Calculated properties

Within DFT (PBEsol), rhombohedral Na2HCl in R-3m (+1% (0001) biaxial strain) is found to have a mean atomic volume of 19 Å^3/atom.
cubic In2CuBi in Fm-3m (at 8 gigapascals) was studied in DFT (PBEsol), where its mean atomic volume equals 21 Å^3/atom.